Simulation summary

At the TM level, SbCu in P6<sub>3</sub>/mmc, hexagonal shows a formation energy per atom of -0.01 eV per atom. At the G0W0+BSE level, MgHgO<sub>2</sub> in R-3m, rhombohedral shows an exciton binding energy (lowest direct state) of 0.694 eV and an index of refraction at 589 nm (excitons included) of 2.495. According to GW (G₀W₀@r2SCAN), Rb4SeTe in R-3m has a calculated band-gap energy of 3.36 eV. At the LDA level, PbSn3Te2Se2 in Cmmm shows a V/N of 28.6 Å3/atom. According to OFR2, SrCa2Se3 in P-3m1 has a V/N of 26.8 Å3/atom. At the AM05 level, Nb<sub>4</sub>CuGa in I422, tetragonal shows a calculated band-gap energy of 0.00 eV. According to PBEsol, MgHfIrZn in F-43m, cubic (on the lattice of MgTiIrZn) has a DOS within ~0.2 eV of E<sub>F</sub> of 0.527 states/eV per atom, an average Fermi velocity of 4.875 10⁵ m/s, an unscreened plasma energy averaged over polarisation directions of 4.860 eV and a product of resistivity and electron mean free path, averaged over directions of 10.69 10⁻¹⁶ Ω m². According to optB88-vdW, Zr4Rh4BiSb3 in P-43m has a formation energy per atom of -0.91 eV per atom.